With DFT-PBEsol, we obtain for Rh₂Zn₂InScO₈ (C2/m) a mean electron effective mass of 0.53 electron masses.
With mBEEF, we obtain for K2CaSnO4 (P2/m) a mean electron effective mass of 0.39 electron masses.